{"compound": "Hf5YN6", "space_group": "No. 12", "method": "DFT (r2SCAN)", "net magnetization [μ_B/atom]": 0.00}
{"compound": "Sn4CaTe5", "space_group": "No. 166", "system": "elements: metals", "method": "r²SCAN+rVV10", "lowest formation energy of an A_B + B_A antisite defect pair [eV]": -0.21}
{"compound": "La3InO6", "space_group": "Cmc21", "method": "DFT (r2SCAN)", "calculated band gap E_g [eV]": 3.29}
{"compound": "Y5Si3N9", "space_group": "Cmce", "method": "hybrid DFT (HSE06)", "calculated E_g^dir [eV]": 3.04}